DFT results

When a slab cut parallel to the (001) plane of CoFe (about 8 Å thick ({110} on the underlying cubic axes), with Cu for the outermost Fe) is calculated with DFT-PBEsol, the net magnetic moment μ is 1.48 μ_B/atom.
When orthorhombic RhCo (100) [Pmmn] (7.8 Å film) is calculated with optB88-vdW, the net magnetic moment μ is 1.05 μ_B/atom.